ScHfPtPd (F-43m), neutral Pt vacancy, 32-atom cell | MVS | density of states N(E) averaged over approximately EF ± 0.4 eV: 0.821 states/eV per atom
Ir1 P1 Sb1 (P2₁/c, no. 14), (010) facet, 6.2 Å thick | DFT-LDA | valence band maximum below the vacuum level: 5.2 eV
Al1 Ti8 (I4/mmm, no. 139), (001) facet, 5.9 Å thick | HSE06 hybrid DFT | workfunction: 3.8 eV
Pd3 Pt1 Ti4 (Fmm2, no. 42) | PET-OMAD-S (machine-learned potential) | volume per atom: 15 Å^3/atom
Ti3Zn2Ga (P4/mmm), (110) surface, 4.0 Å film | DFT (PBEsol) | density of states N(E) averaged over approximately EF ± 0.2 eV: 1.938 states/eV per atom
Zr2Ti3V3N4 (Pm) | DFT-LDA | density of states N(E) averaged over approximately EF ± 0.4 eV: 0.658 states/eV per atom
Bi4 S2 Se1 Te3 (Pm, no. 6) | PET-MAD-S 1.6+D3(BJ) (machine-learned potential) | volume per atom: 30 Å^3/atom
Ag1 Bi2 O6 Pt1 (R3, no. 146) | DFT (PBEsol) | lattice parameter along the a axis: 5.755 Å | lattice parameter c: 15.14 Å